Crystal; Symmetry; System; Theory; Remark; Result
CoNiCu; C2/m; (100) surface, 18.3 Å film; DFT-LDA; -; "electronic density of states near the Fermi level (within about 0.2 eV) 1.111 states/eV per atom; spin polarization near the Fermi level -65.98 %; highest spin moment of any atom 1.634 μB"
wurtzite AlN; -; (11-20) face, 7.8 Å thick film; PET-OMat-S (machine-learned potential); -; γ_surf 2.26 J m⁻²
monoclinic Cr3Se4; -; (110) face, 3.5 Å thick film; GGA-PBE; -; magnetic moment 1.43 Bohr magnetons per atom
Sb2SSeTe; R3m, #160; freestanding sheet, layer count 1; HSE06@PBE; doubtful; E_vac − E_CBM 4.22 eV
HgZn5Se6; Pm; -; r²SCAN; -; "lattice constant a 7.047 Å; b-axis lattice constant 4.058 Å; unit cell dimension c 9.975 Å; β (conventional cell) 90.12 °"
GeSi2N4; Imma, #74; -; GGA-PBE; doubtful: it includes the strain energy of another functional's geometry; heat of formation -0.53 eV per atom
SnSiO4; C2221, #20; -; GGA-PBE; -; "hole effective mass (harmonic mean over directions) 4.204 m_e; G_VRH 17.37 GPa; VRH-averaged elastic modulus E 36.13 GPa; largest normal-mode wavenumber at the simulation cell's Brillouin-zone center 1022 cm^-1; ν (Hill average) 0.040; aggregate compressional wave velocity VP 3.298 km/s"
AlSc2N3; Immm; (001) surface, 4.6 Å film; revPBE; -; vacuum work function 2.62 eV
SnSi5C6; P3m1, #156; -; GGA-PBEsol; -; "lattice constant a 3.158 Å; unit cell dimension c 15.57 Å"
MnInAl; Fmmm, #69; Ge-for-Al substitution (GeAl), x_Ge = 25%; DFT-LDA; -; "electronic density of states near the Fermi level (within about 0.4 eV) 0.684 states/eV per atom; spin polarization near the Fermi level 4.94 %; total magnetic moment per cell 5.352 μB; highest spin moment of any atom 1.456 μB"
KAuS; Cmcm, #63; (100) face, 15.7 Å thick film; WC; -; E_vac − E_CBM 2.31 eV
alpha-quartz SiO2; -; Ga-for-Si substitution (GaSi), on 1 of 9 sublattice sites; GGA-PBEsol; -; "total magnetic moment per cell 1 μB; highest spin moment of any atom 0.146 μB"
Nb2AsP; Imm2; -; PET-OMat-S (machine-learned potential); -; lowest zone-center optical phonon frequency (negative if imaginary) 154.3 cm^-1
ScYAlN3; P3m1, #156; (11-20) face, 9.5 Å thick film; GGA-PBEsol; -; E_vac − E_CBM 2.31 eV
ZnSiO3; Imm2, #44; Al-for-Zn substitution (AlZn), x_Al = 25%; PBE0; doubtful; "total magnetic moment per cell 0.250 μB; highest spin moment of any atom 0.042 μB"
Pd2SiGe; P21, #4; (001) face, 21.4 Å thick film; GGA-PBE; -; "mean distance to the closest neighbouring atom 2.467 Å; height difference between the highest and lowest nuclei in the film 20.27 Å; separation of the closest pair of atoms 2.370 Å"